| formula | space group | method | formation energy [eV per atom] |
|---|---|---|---|
| CsRb2Na15As6 | P31m | DFT (PBEsol) | -0.4 |